First-principles data

(10-10) ZrReSi surface (#189), 6.0 Å thin film; DFT-PBEsol; surface energy γ: 2.98 J/m2
(11-20) CdHgZn3S5 surface (#160), 7.8 Å thin film; DFT-PBEsol; surface energy γ: 0.36 J/m2
(100) PtNi2 surface (#139), 6.6 Å thin film; MEAM (force field) (remark: doubtful: the cell's symmetry or starting geometry may have kept it from a lower structure); surface energy γ: 1.77 J/m2
(110) B3 aluminium arsenide surface, 8.1 Å thin film; PET-MAD-S 1.6 (machine-learned potential); surface energy γ: 0.84 J/m2
(101) SrCa surface (#123), 13.4 Å thin film; PET-OMat-S (machine-learned potential); surface energy γ: 0.30 J/m2
(100) SrAg2Si2 surface (#139), 8.8 Å thin film; SevenNet-0 (machine-learned potential); surface energy γ: 0.70 J/m2
(010) Sc3In2GaN6 surface (#12), 4.8 Å thin film; PET-OMat-S (machine-learned potential); surface energy γ: 1.94 J/m2
(010) CdZn2SSe2 surface (#8), 4.1 Å thin film; MACE-MPA-0 (machine-learned potential); surface energy γ: 0.23 J/m2